Computed values

Within DFT (PBEsol), orthorhombic LuCoAl2 (space group No. 63) is found to have a calculated band-gap energy of 0.0 eV.
Within MS1, orthorhombic ordered Ga0.25Al0.75P0.5As0.5 (space group No. 35) is found to have a calculated band-gap energy of 1.7 eV.
PF4 (space group P1) (on the lattice of AsF4) was studied in HSE06+D3(BJ), where its calculated band-gap energy equals 7.1 eV.
orthorhombic ordered K0.5Na0.5TaO3 (space group No. 38) (+1.5% biaxial strain in the (001) plane) was studied in HSE06@PBE, where its calculated band-gap energy equals 3.9 eV.
Within DFT (PBEsol), trigonal ordered In0.5Al0.5As (space group No. 156) is found to have a calculated band-gap energy of 0.5 eV.
Within hybrid DFT (HSE06), tetragonal ordered In0.25Ga0.5Al0.25As (space group No. 82) (on the lattice of InGa2AlP4) is found to have a calculated band-gap energy of 1.9 eV.
Within HLE16, Pb4SSeTe2 (space group Pmm2) is found to have a calculated band-gap energy of 1.3 eV.
Within DFT (r2SCAN), orthorhombic ordered In0.75Ga0.25As0.75Sb0.25 (space group No. 38) (remark: doubtful: the gap is so narrow that the bands may be crossed or inverted) is found to have a calculated band-gap energy of 0.1 eV.
FeC6Si2N6 (space group P-3m1) was studied in RS-DDH, where its calculated band-gap energy equals 5.0 eV.
10H-ZnS was studied in GW (G0W0@PBE), where its calculated band-gap energy equals 3.2 eV. Measurements on ZnS (sphalerite, F-43m) find a band gap of 3.6 eV (at Γ).
Within hybrid DFT (HSE06), tetragonal ordered Hg0.5Cd0.5Te (space group No. 115) is found to have a calculated band-gap energy of 0.7 eV.
trigonal ordered SrCd0.5Zn0.5OS (space group No. 156) (on the lattice of Ba2CdZnO2S2) was studied in TASK, where its calculated band-gap energy equals 3.5 eV.